[LDA] zinc-blende GaAs (F-43m), +2.4% uniaxial strain along [110]: E_strain = 4.416 meV atom⁻¹, uniaxial stress (+ tensile, − compressive) = 2.696 GPa
[mBJ] NaInO₂ (R-3m, no. 166), uniaxial [0001] strain of +1%, laterally clamped: me* = 0.43 m₀